Simulation summary

Li2CeCl6 (space group P-31c) | r2SCAN+rVV10 | ΔEf -2.20 eV atom⁻¹
GeAsTe₂ (space group No. 47) | r2SCAN+rVV10 | ΔEf 0.07 eV atom⁻¹
MgVO₃ (space group No. 62) | r2SCAN+U | ΔEf -2.67 eV atom⁻¹
Pr10C4Br15 (space group P-1) | r2SCAN+rVV10 | ΔEf -1.73 eV atom⁻¹
K₂BaOsO₅ (space group No. 71) | r2SCAN | ΔEf -1.89 eV atom⁻¹
Sr₂Zn₃Ga₂ (space group No. 12) | r2SCAN | ΔEf -0.33 eV atom⁻¹
YZrCu₂ (space group No. 123) | r2SCAN | ΔEf -0.15 eV atom⁻¹
Sr₂Zn₄Ge₃Si (space group No. 115) | r2SCAN | ΔEf -0.39 eV atom⁻¹
NiAsP (space group P213) | r2SCAN | ΔEf -0.33 eV atom⁻¹
CeAuN (space group No. 129) | r2SCAN | ΔEf -1.20 eV atom⁻¹
TiAg₃Zn₁₂ (space group No. 123) | r2SCAN | ΔEf -0.06 eV atom⁻¹
Hf₂PdPt (space group No. 31) | r2SCAN | ΔEf -0.95 eV atom⁻¹